TM run on trigonal Ba3Sc2ZrO9 (space group P-3m1) (remark: doubtful: it includes the strain energy of another functional's geometry) finished: ΔEf = -3.11 eV per atom
r2SCAN run on rhombohedral Ti2Co3Mg2 (space group R3m) finished: ΔEf = 0.17 eV per atom